- pristine TiN (100) facet, surface Ti atom (bonded to 5 N, and to Cl of the adsorbate; 0.1 Å above the adsorbate-free surface's top heavy atom) beside reacted HCl (split into Cl (on Ti) and H (on Ti)), at a coverage of 0.86/nm²: r2SCAN ΔSCF on r2SCAN+rVV10 geometries (remark: its lab check passed, but had no case like this; its calibration, in a metal, may not carry over; other products may be lower) Ti 2p3/2 core-level binding energy (CLBE, Fermi-level reference, aligned to one measured peak) 455.31 eV
- adsorbed CCC on Al/Co-terminated CoAl(110): RPBE//rev-vdW-DF2 (remark: the same calculation in rev-vdW-DF2 missed its lab check; the program warned about an electronic state) reaction energy of formation from gaseous CH₄ and gaseous H₂ 5.87 eV
- InBi in #129, r2SCAN-relaxed structure: HSE06 (remark: without dispersion, so weakly bound layers or chains may lie too far apart) ⟨vF⟩ 8.49 ×10⁵ m/s
- ferroelectric o-phase (Pca21) Hf₀.₅Zr₀.₅O₂ (111) layer between two grounded Ru (0001) contacts, 6 cation planes thick, ordered alloy, hcp Ru strained to fit the film, abrupt single-domain model, polarization counted from cubic fluorite, with 1/4 O removed for each outermost cation at its top interface, polarized toward the top interface: LDA on r2SCAN+rVV10 geometries (remark: not checked against measurements) Δ(E_CBM − EF) at the top interface relative to the stoichiometric termination -0.14 eV
- bare Mo(110) versus amorphous Si₃N₄ with 4.3 NH₂ and 4.3 NH per nm², initial uptake of MoCl5 after the inhibitor trimethylamine (100 Pa; a layer with a one-molecule gap in each cell wherever it stays), precursor pressure at the surface 10 Pa: transition-state theory on rev-vdW-DF2//r2SCAN+rVV10 (no better than guessing on published processes) (remark: this method missed its lab check on sticking probabilities; first steps on ideal surfaces, not a film's selectivity; one patch of a glass that a learned potential made; the slab has a lower form; this approach missed its lab check on selectivity; uptake on Mo(110) may be too high; uptake on Si3N4 may be too high) log10 of the ratio of the uptake rate on Mo(110) to that on Si₃N₄ at 250 °C 0.0, log10 of the ratio of the uptake rate on Mo(110) to that on Si₃N₄ at 400 °C 0.5
- zincblende SiC, point defect F_C, q = +1, F relaxed off-site, no electron–phonon scattering, defect density 1e20 cm⁻³: r2SCAN + T-matrix and Boltzmann transport (remark: this method missed its lab check on dopants that give free carriers; the defect's scattering is probably a little low; its structure depends on the supercell's size) mean inverse phonon lifetime at 2 THz from defect-induced force-constant changes alone 0.48 ns⁻¹, mean inverse phonon lifetime at 3 THz from defect-induced force-constant changes alone 3.5 ns⁻¹, mean inverse phonon lifetime at 4 THz from defect-induced force-constant changes alone 21 ns⁻¹, mean inverse phonon lifetime at 6 THz from defect-induced force-constant changes alone 230 ns⁻¹, mean inverse phonon lifetime at 8 THz from defect-induced force-constant changes alone 140 ns⁻¹, mean inverse phonon lifetime at 12 THz from defect-induced force-constant changes alone 100 ns⁻¹
- Si₀.₅Ge₀.₅(100) 2×1 with a single H bonded to each dimer atom, etch step (*Si)2(*SiH)GeF + HF(g) → (*Si)2GeF2 + *SiH2 (HF breaking the Ge-Si dimer bond), 1.22 nm² cell, Ge site starting with one 1.76 Å bond to F and 2.40, 2.41 and 2.45 Å bonds to Si: ωB97M-V//r2SCAN+rVV10 (remark: not checked against measurements; one random arrangement of the alloy) reactant adsorption energy before reaction (negative means binding) -0.46 eV, reaction energy ΔEr from the isolated reactants to the product -0.80 eV
- gas-phase ion-pair formation e⁻ + MoO(NMe2) → Mo(NMe2)⁺ + O⁻ + e⁻: B2GP-PLYP-D3(BJ)//ωB97X-D3(BJ) (remark: not checked against measurements) thermodynamic energy threshold E_thr at 0 K 11.67 eV
- TiSi₂ in #70, point defect Mn_Si, chemical potentials bounded by the elemental phases or spontaneous vacancy formation, competing compounds not considered: optB86b-vdW on r2SCAN geometries (remark: not checked against measurements) defect formation energy of dissolved Mn, Ti-rich chemical potentials, bulk Mn reference 0.71 eV, defect formation energy of dissolved Mn, Si-rich chemical potentials, bulk Mn reference 1.54 eV
- bare Cu(111), Al atom (in C4H13AlN; bonded to 2 H and N, and to 3 Cu of the surface) of reacted AlH3(NEtMe2) (split into C4H13AlN (on Cu) and H (on Cu)), coverage 1.14 per nm²: r2SCAN+rVV10 (remark: other products may be lower) shortest Al-H bond distance 1.59 angstrom, length of the longest aluminum–hydrogen bond 1.77 angstrom, Al–N bond length 2.06 angstrom, minimum adsorbate–substrate bond length d(Al–Cu) 2.38 angstrom, longest Al–Cu(surf) bond length 2.76 angstrom, vertical offset Δz from the highest non-H atom of the pre-adsorption surface 2.1 angstrom
- reaction Ru(acac)2(CO)2(g) + 2 H2(g) → Ru(s) + 9/2 C2H4(g) + 3 CO2(g), acac: acetylacetonate: rev-vdW-DF2 (remark: this method missed its lab check, putting depositions too far uphill) ΔE_elec of reaction 2.13 eV, Gibbs free energy of reaction at 200 °C and 1 bar partial pressure of each gas -1.35 eV, Gibbs free energy of reaction at 300 °C and 1 bar partial pressure of each gas -2.06 eV, Gibbs free energy of reaction at 400 °C and 1 bar partial pressure of each gas -2.76 eV
- the bcc W(110) / 12.3 S atoms per nm² / bcc W(110) junction, listed from the bottom up, close-packed rows parallel: PBEsol with spin–orbit coupling + Landauer transport (remark: the same calculation in r2SCAN missed its lab check on sharp joins of pure metals; an idealized interface) areal resistance 32.9 fΩ m², electron reflection coefficient R (mean) 96.1 %, Landauer–Büttiker conductance per unit area 0.02919 ×10¹⁵ S/m²
- 3R-MoS₂, point defect Si_S, Wyckoff 3a site, 3-fold coordinated by Mo, mean neighbour distance 2.40 Å: r2SCAN+rVV10 (remark: a lower state may be missing) number of unpaired electrons (q = 0) 0.0, number of unpaired electrons (q = -1) 1, number of unpaired electrons (q = -2) 0.0, Si local moment for q = -1 (PAW sphere) 0.24 μB
- a-SiO₂ (4.1 OH/nm²), RuO4 adsorbed on a full inhibitor layer of butyltrihydroxysilane (bound by Si(nBu)(OH)3 + H* → SiC4H11O2* + H2O; 2.8 per nm²), in-plane cell area 1.45 nm², pressure of the gas 10 Pa: transition-state theory on rev-vdW-DF2//r2SCAN+rVV10 (remark: not checked against measurements; one patch of a glass that a learned potential made; the slab has a lower form; with estimated vibrations) log10 of the equilibrium fractional coverage of the molecular (non-dissociated) precursor state at 250 °C, ignoring its reactions -9.1
- InGaZnO₄ in #10, point defect V_In, with an ordered cation distribution, In sublattice site surrounded by 6 O at 2.19 Å on average, net spin moment 1 μB when the charge is 0 and 2 μB when it is -1, in a metastable geometry when it is 0: HISS (remark: may be a broken-symmetry spin state; one charge is never the lowest (negative U); such barriers missed their lab check, and real ones can be far lower) classical hole trapping barrier from configuration-coordinate potential energy curves, defect charge -1 before capture 0.01 eV, ΔEb for h⁺ capture (Marcus), initial charge state -1 0.01 eV
- COS adsorbed on the clean, buckled-dimer Ge(100)-p(2×2) surface, adsorbed without dissociation, 0.78/nm²: r2SCAN+rVV10 net QTAIM charge of the adsorbate -0.73 e, vacuum-level change caused by the adsorbate 0.54 eV
- wurtzite AlN with In on 33.3% of the cation sites, (0001) film at +1% biaxial strain, one quasi-random Al32In16N48 cell, uniform polarization reversal through the layered hexagonal structure: PBEsol (remark: not checked against measurements) polarization reversal barrier 429.2 meV per formula unit, ΔE between final and initial polarization states, E_final − E_initial, with dopants kept on their original sites -0.2 meV per formula unit, spontaneous polarization Ps (half the switched charge along c) 121.0 μC/cm²
- a-In-Ga-O (cation ratio In:Ga = 3:1), O atom (bonded to 1 In and 2 Ga; 3.44 Å from the defect) at an O vacancy holding one H (charge -1; as H on metal; the missing O was bonded to 1 In and 2 Ga; nearest metals Ga at 1.7 Å, Ga at 1.9 Å, In at 2.0 Å, In at 3.2 Å and Ga at 3.2 Å): HSE06 on r2SCAN geometries (remark: such values missed their lab check; a learned potential made the glass; it may ionize in a larger cell; metals trap two of the electrons, and in HSE06 such forms are almost never as stable as charge +1) ¹⁷O quadrupole coupling C_Q (eQV_zz/h) 6.22 MHz
- Pd₅TlAs in #123, r2SCAN-relaxed structure: r2SCAN with spin–orbit coupling + Boltzmann transport with a constant mean free path (remark: not checked against measurements) transverse orbital magnetoresistance ratio averaged over three axes for field times mean free path of 100 T nm 1.6 %, transverse orbital magnetoresistance ratio averaged over three axes for field times mean free path of 1000 T nm 46 %, orbital magnetoresistance with field parallel to current (average of three axes, B times mean free path = 100 T nm) 0.35 %, orbital magnetoresistance with field parallel to current (average of three axes, B times mean free path = 1000 T nm) 10 %
- surface-fluorinated wurtzite ZnO(101̄0), θ(F) = 11.9 nm⁻², reaction Zn* + 2 F* + CH4(g) → Zn vacancy + ZnF(CH3)(g) + HF(g) at a top Zn atom (originally bonded to 4 F and 1 O), surface area of 1.34 nm² per cell: HSE06-D3(BJ)//r2SCAN+rVV10 (remark: r2SCAN+rVV10 missed its lab check on which materials etch; the surface is metastable, as it has a lower form) ΔE_rxn per atom removed (overall reaction) 3.14 eV
- an N vacancy near the interface of SiO2 on GaN(1-100), 1.8 Å into the GaN from interface 2, at a site bonded to 4 Ga: r2SCAN (remark: one site in one model; one charge is only metastable; not converged with the cell's size; the same calculation in HSE06 missed its lab check) trap energy ET − EV for the -1/-2 transition, with respect to the GaN valence band 4.07 eV
- SiO₂ deposited on Si(110), at interface 2: HISS (remark: one small model of the interface; the same calculation in HSE06 missed its lab check) valence band edge of Si relative to that of amorphous SiO₂ 4.10 eV, conduction band minimum of amorphous SiO₂ relative to the Si conduction band minimum 3.04 eV
- zinc blende ZnO with Be on 41.7% of the cation sites, stress-free, one quasi-random Zn28Be20O48 cell: r2SCAN+rVV10 average Bader charge per Zn atom 1.27 e, average Bader charge per Be atom 1.76 e, average Bader charge per O atom -1.48 e
- [SbCl₆]⁻(aq), singlet state, octahedral geometry: B3LYP-D4/C-PCM with 12 explicit outer waters mean distance from antimony to the coordinated chlorine atoms 2.427 angstrom, total number of HBs donated to the outer solvating waters 0.00, number of H-bonds accepted by the solute from the outer waters 4